First-principles data

Crystal, Symmetry, System, Method, Result
FeB-type TiSi(100), "Pnma, no. 62", 9.7 Å slab, PET-OMAD-S (machine-learned potential), surface energy 2.50 J/m^2
Mo3S4Se2, "Cm, no. 8", "2D sheet, 1L", PBE+D3(BJ), cleaving energy 0.54 J/m^2